1. bixbyite indium oxide, substitutional zinc impurity at the indium site next to an indium monovacancy (Zn_In–V_In), charge -1, spin 1/2, on the In site with 6 O at a mean 2.18 Å and the In site with 6 O at a mean 2.19 Å, about C1 symmetry, nucleus: In with 6 O at 2.11 to 2.47 Å, 2.47 Å from the atom with the most spin: DD-PBE0 on HSE06 geometries (remark: the isotropic part lacks core polarization) ¹¹⁵In isotropic hyperfine constant -33.8 MHz, ¹¹⁵In dipolar hyperfine coupling T (A∥ = A_iso + 2T) 0.37 MHz